## Na2In2B2P4O16(OH)2 in P2_1/c, monoclinic
r²SCAN results
electron DOS mass m_de: 0.59 m₀
N_C (300 K): 1.1e+19 per cm³
energy separation to the next conduction band: 0.26 eV
valence-band hole effective mass: 7.6 m₀
m_dh*: 9.4 m₀
N_V (300 K): 7.2e+20 per cm³

## SrCa2CuF8 in P-1, triclinic
r²SCAN results
electron DOS mass m_de: 14 m₀
N_C (300 K): 1.3e+21 per cm³
gap to the next-higher conduction band in the same spin channel: 3.47 eV
ΔE from CBM to opposite-spin CBM: 3.39 eV
valence-band hole effective mass: 16 m₀
m_dh*: 9.0 m₀

## C23H45N3O3 in P1
r²SCAN+rVV10 results
electron DOS mass m_de: 2.7 m₀
N_C (300 K): 1.1e+20 per cm³
energy separation to the next conduction band: 0.01 eV
valence-band hole effective mass: 4.2 m₀
m_dh*: 3.4 m₀
N_V (300 K): 1.6e+20 per cm³

## Sr3ErRhO6 in R-3c, rhombohedral
r²SCAN results
electron DOS mass m_de: 14 m₀
N_C (300 K): 1.3e+21 per cm³
energy separation to the next conduction band: 0.00 eV
valence-band hole effective mass: 5.1 m₀
m_dh*: 10 m₀
N_V (300 K): 8.4e+20 per cm³

## distorted perovskite SrHfS3
r²SCAN results
electron DOS mass m_de: 0.67 m₀
N_C (300 K): 1.4e+19 per cm³
energy separation to the next conduction band: 0.08 eV
valence-band hole effective mass: 0.60 m₀
m_dh*: 0.67 m₀
N_V (300 K): 1.4e+19 per cm³

## Rb4U3Si4O17 in C2/m
r²SCAN+U results
electron DOS mass m_de: 19 m₀
N_C (300 K): 2e+21 per cm³
gap to the next-higher conduction band in the same spin channel: 0.00 eV
m_dh*: 17 m₀
N_V (300 K): 1.8e+21 per cm³
splitting between the top valence band and the next same-spin band: 0.33 eV

## Na3Y3PaSe8 in R-3m, rhombohedral
r²SCAN+rVV10 results
electron DOS mass m_de: 0.97 m₀
N_C (300 K): 2.4e+19 per cm³
gap to the next-higher conduction band in the same spin channel: 0.05 eV
m_dh*: 18 m₀
N_V (300 K): 1.8e+21 per cm³
splitting between the top valence band and the next same-spin band: 1.74 eV

## CsKPuCl6 in P-31c, trigonal
r²SCAN+rVV10 results
electron DOS mass m_de: 18 m₀
N_C (300 K): 1.9e+21 per cm³
gap to the next-higher conduction band in the same spin channel: 0.00 eV
ΔE from CBM to opposite-spin CBM: 1.02 eV
valence-band hole effective mass: 22 m₀
m_dh*: 7.0 m₀

## Cs2TlIBr2 in I4/mmm, tetragonal
r²SCAN+rVV10 results
electron DOS mass m_de: 1.6 m₀
N_C (300 K): 5.2e+19 per cm³
energy separation to the next conduction band: 0.83 eV
valence-band hole effective mass: 0.58 m₀
m_dh*: 2.0 m₀
N_V (300 K): 7.3e+19 per cm³

## MnScO3 in P6_3cm, hexagonal
r²SCAN+U results
electron DOS mass m_de: 1.1 m₀
N_C (300 K): 2.8e+19 per cm³
gap to the next-higher conduction band in the same spin channel: 0.00 eV
ΔE from CBM to opposite-spin CBM: 0.59 eV
valence-band hole effective mass: 5.2 m₀
m_dh*: 4.7 m₀

## ZnV2S4 in Ima2, orthorhombic
r²SCAN results
electron DOS mass m_de: 7.5 m₀
N_C (300 K): 5.2e+20 per cm³
gap to the next-higher conduction band in the same spin channel: 0.00 eV
ΔE from CBM to opposite-spin CBM: 0.01 eV
valence-band hole effective mass: 5.8 m₀
m_dh*: 7.5 m₀

## SrFeF4 in I4/mcm, tetragonal
r²SCAN+U results
electron DOS mass m_de: 15 m₀
N_C (300 K): 1.5e+21 per cm³
gap to the next-higher conduction band in the same spin channel: 0.00 eV
m_dh*: 38 m₀
N_V (300 K): 5.8e+21 per cm³
splitting between the top valence band and the next same-spin band: 0.00 eV

## Nd2CoPtO6 in P2_1/c, monoclinic
r²SCAN+U results
electron DOS mass m_de: 4.3 m₀
N_C (300 K): 2.2e+20 per cm³
gap to the next-higher conduction band in the same spin channel: 0.00 eV
valence-band hole effective mass: 2.1 m₀
m_dh*: 2.2 m₀
N_V (300 K): 8.1e+19 per cm³

## Sr5Cr3O12Cl in P63
r²SCAN+U results
electron DOS mass m_de: 4.1 m₀
N_C (300 K): 2.1e+20 per cm³
gap to the next-higher conduction band in the same spin channel: 0.00 eV
ΔE from CBM to opposite-spin CBM: 0.89 eV
valence-band hole effective mass: 44 m₀
m_dh*: 13 m₀

## PbICl in Pnma
r²SCAN+rVV10 results
electron DOS mass m_de: 1.4 m₀
N_C (300 K): 4.1e+19 per cm³
energy separation to the next conduction band: 0.00 eV
valence-band hole effective mass: 1.7 m₀
m_dh*: 4.0 m₀
N_V (300 K): 2e+20 per cm³

## K3Er3NpS8 in R-3m, rhombohedral
r²SCAN+rVV10 results
electron DOS mass m_de: 7.5 m₀
N_C (300 K): 5.2e+20 per cm³
gap to the next-higher conduction band in the same spin channel: 0.04 eV
valence-band hole effective mass: 9.3 m₀
m_dh*: 6.7 m₀
N_V (300 K): 4.4e+20 per cm³

## K3La3US8 in R-3m, rhombohedral
r²SCAN+rVV10 results
electron DOS mass m_de: 2.9 m₀
N_C (300 K): 1.2e+20 per cm³
gap to the next-higher conduction band in the same spin channel: 0.21 eV
ΔE from CBM to opposite-spin CBM: 0.74 eV
valence-band hole effective mass: 3.2 m₀
m_dh*: 2.5 m₀

## Li4RhGeO6 in C2
r²SCAN results
electron DOS mass m_de: 21 m₀
N_C (300 K): 2.4e+21 per cm³
gap to the next-higher conduction band in the same spin channel: 2.40 eV
valence-band hole effective mass: 3.7 m₀
m_dh*: 3.4 m₀
N_V (300 K): 1.6e+20 per cm³

## Rb2HoGaI6 in R-3
r²SCAN+rVV10 results
electron DOS mass m_de: 1.6 m₀
N_C (300 K): 5.1e+19 per cm³
energy separation to the next conduction band: 0.23 eV
valence-band hole effective mass: 1.2 m₀
m_dh*: 2.9 m₀
N_V (300 K): 1.2e+20 per cm³

## RaCuTe2O7 in Ama2, orthorhombic
r²SCAN results
electron DOS mass m_de: 4.0 m₀
N_C (300 K): 2e+20 per cm³
gap to the next-higher conduction band in the same spin channel: 0.01 eV
valence-band hole effective mass: 6.9 m₀
m_dh*: 8.5 m₀
N_V (300 K): 6.3e+20 per cm³

## BaYMnS4 in P-1, triclinic
r²SCAN results
electron DOS mass m_de: 3.0 m₀
N_C (300 K): 1.3e+20 per cm³
gap to the next-higher conduction band in the same spin channel: 0.13 eV
valence-band hole effective mass: 4.2 m₀
m_dh*: 5.6 m₀
N_V (300 K): 3.3e+20 per cm³

## As2Se3 in R-3m, rhombohedral
r²SCAN+rVV10 results
electron DOS mass m_de: 0.22 m₀
N_C (300 K): 2.6e+18 per cm³
energy separation to the next conduction band: 0.29 eV
valence-band hole effective mass: 0.36 m₀
m_dh*: 1.7 m₀
N_V (300 K): 5.5e+19 per cm³

## FrCu3O2 in P-3m1, trigonal
r²SCAN results
electron DOS mass m_de: 1.8 m₀
N_C (300 K): 5.9e+19 per cm³
energy separation to the next conduction band: 0.98 eV
valence-band hole effective mass: 1.2 m₀
m_dh*: 2.9 m₀
N_V (300 K): 1.2e+20 per cm³

## Rb2BaHg2S4 in C2/m
r²SCAN+rVV10 results
electron DOS mass m_de: 0.29 m₀
N_C (300 K): 4e+18 per cm³
energy separation to the next conduction band: 0.59 eV
valence-band hole effective mass: 1.5 m₀
m_dh*: 5.9 m₀
N_V (300 K): 3.6e+20 per cm³

## Rb3LiPu2O9 in P-3m1, trigonal
r²SCAN results
electron DOS mass m_de: 7.1 m₀
N_C (300 K): 4.8e+20 per cm³
gap to the next-higher conduction band in the same spin channel: 0.00 eV
valence-band hole effective mass: 3.0 m₀
m_dh*: 7.3 m₀
N_V (300 K): 4.9e+20 per cm³

## CaSc2Po4 in P2/m, monoclinic
r²SCAN+rVV10 results
electron DOS mass m_de: 0.76 m₀
N_C (300 K): 1.7e+19 per cm³
energy separation to the next conduction band: 0.10 eV
valence-band hole effective mass: 0.29 m₀
m_dh*: 0.44 m₀
N_V (300 K): 7.2e+18 per cm³

## Rb2KLuCl6 in Fm-3m, cubic
r²SCAN+rVV10 results
electron DOS mass m_de: 0.45 m₀
N_C (300 K): 7.6e+18 per cm³
energy separation to the next conduction band: 0.47 eV
valence-band hole effective mass: 3.0 m₀
m_dh*: 11 m₀
N_V (300 K): 8.6e+20 per cm³

## GdY15O24 in C2, monoclinic
r²SCAN results
electron DOS mass m_de: 0.44 m₀
N_C (300 K): 7.4e+18 per cm³
gap to the next-higher conduction band in the same spin channel: 0.44 eV
ΔE from CBM to opposite-spin CBM: 0.03 eV
valence-band hole effective mass: 6.0 m₀
m_dh*: 4.8 m₀

## NaBa3Ir2O9 in P63/mmc
r²SCAN results
electron DOS mass m_de: 12 m₀
N_C (300 K): 1e+21 per cm³
gap to the next-higher conduction band in the same spin channel: 0.00 eV
valence-band hole effective mass: 4.2 m₀
m_dh*: 4.7 m₀
N_V (300 K): 2.6e+20 per cm³

## Sr2YNbO6 in P2_1/c, monoclinic
r²SCAN results
electron DOS mass m_de: 1.0 m₀
N_C (300 K): 2.6e+19 per cm³
energy separation to the next conduction band: 0.06 eV
valence-band hole effective mass: 6.7 m₀
m_dh*: 15 m₀
N_V (300 K): 1.4e+21 per cm³

## KS2 in I-42d, tetragonal
r²SCAN+rVV10 results
electron DOS mass m_de: 6.8 m₀
N_C (300 K): 4.5e+20 per cm³
energy separation to the next conduction band: 0.17 eV
valence-band hole effective mass: 7.5 m₀
m_dh*: 13 m₀
N_V (300 K): 1.1e+21 per cm³

## C20H22CuO4 in P-1, triclinic
r²SCAN+rVV10 results
electron DOS mass m_de: 16 m₀
N_C (300 K): 1.6e+21 per cm³
gap to the next-higher conduction band in the same spin channel: 0.52 eV
ΔE from CBM to opposite-spin CBM: 0.53 eV
valence-band hole effective mass: 2.9 m₀
m_dh*: 5.3 m₀